First-principles data

TiSi2 (Cmcm), 0.2 atomic percent excess titanium by r²SCAN + transition-state theory with r²SCAN vibrations (remark: this method missed its lab check on diffusion in compounds; leaves out a mechanism that could be faster; a lower path may exist) -> activation energy for net-transport (not tracer) diffusion of Ti along the b axis at 300 °C 5.95 eV, log10 D_Ti (cm²/s) at 100 °C, ∥ b, net transport, not tracer -76.2, log10 D_Ti (cm²/s) at 300 °C, ∥ b, net transport, not tracer -48.3, log10 D_Ti (cm²/s) at 400 °C, ∥ b, net transport, not tracer -40.5, pre-exponential D0 for net mass transport of Ti along [010], non-tracer 10000 cm²/s, activation volume of the non-tracer, net-transport diffusivity of Ti in the [010] direction 2.16 atomic volumes